* ligand redistribution TaCl5(g) + In(CH3)3(g) → Ta(CH3)Cl4(g) + In(CH3)2Cl(g): ωB97X-D3(BJ) length of the reacting Ta–Cl bond in the first reactant 2.27 angstrom, Mayer bond order (MBO) of the reactive Ta–Cl bond in the first reactant 1.22, first reactant's Hirshfeld charge on tantalum 0.61 e, R_In–C (reacting bond in reactant 2) 2.15 angstrom, Mayer bond order (MBO) of the reactive In–C bond in the second reactant 1.03, q(In) (Hirshfeld, second reactant) 0.60 e
* ligand redistribution TaH3Cl2(g) + AlH3(g) → TaH4Cl(g) + AlH2Cl(g): ωB97X-D3(BJ) length of the reacting Ta–Cl bond in the first reactant 2.26 angstrom, Mayer bond order (MBO) of the reactive Ta–Cl bond in the first reactant 1.21, first reactant's Hirshfeld charge on tantalum 0.52 e, R_Al–H (reacting bond in reactant 2) 1.59 angstrom, Mayer bond order (MBO) of the reactive Al–H bond in the second reactant 0.95, q(Al) (Hirshfeld, second reactant) 0.49 e